formula  space group  system  functional  remark  EA [eV]  experimental value
Ga₅As₂Sb₃  #160  (112̄0) facet, 6.4 Å film  PBE  -  4.52  -
Si2N2O  Cmc21  (010) surface, 11.0 Å film  PBE0@PBE  -  2.56  -
cadmium dichloride  #166  2D sheet, 4 layers  HSE06@PBE  -  4.04  -
GaInSe₂  #8  2D sheet, 2 layers  HSE06@PBE  doubtful  3.52  -
BaNCSCl  P21/m  (010) surface, 7.0 Å film  HSE06@PBE  -  1.20  -
Na2BrCl  P4/mmm  (110) surface, 11.5 Å film  PBEsol  -  1.96  -
dizinc stannate  #55  (010) facet, 14.6 Å film  r²SCAN  -  4.43  Zn2SnO4 (Fd-3m): electron affinity 4.33 eV
Hg₂SeTe  #156  (112̄0) facet, 11.2 Å film  PBE+D3(BJ)  -  4.36  -
Bi₂Te₂Se  -  2D sheet  r2SCAN+D3(BJ)  doubtful  4.86  -
SnSb₂S₂Te₂  -  2D sheet, under -0.5% of biaxial strain in its plane  optB86b-vdW  doubtful  4.13  -
chalcopyrite Ga₂PAs  #122  (110) facet, 9.8 Å film  HSE06@PBE  -  4.06  -
Cd₂AsCl  #156  (112̄0) facet, 6.6 Å film  revPBE+D3(BJ)  -  4.02  -
Tl₄O₃  #11  2D sheet, 1 layer  rev-vdW-DF2  -  3.66  -
Zr₂MgO₅  #63  (001) facet, 15.6 Å film  PBEsol  -  1.57  -
Bi₂MnTe₄  #166  2D sheet, 2 layers  LAK  -  3.77  -
aluminum monophosphide  -  2D sheet  HSE06@PBE  -  2.64  -